germanium nitride (space group I-43d) (+1.5% biaxial strain in the (111) plane) was studied in PBEsol, where its effective mass of electrons equals 0.20 mₑ.
AlB2PAs2 (space group P3m1) was studied in r2SCAN, where its effective mass of electrons equals 0.36 mₑ.